| Formula | Symmetry | Functional | Cell volume per atom [Å^3/atom] |
|---|---|---|---|
| PbSi4C3Ge2 | Cm, #8 | DFT-PBEsol | 15.2 |
| CdInPSe | R3m | DFT-HSE06 | 27.2 |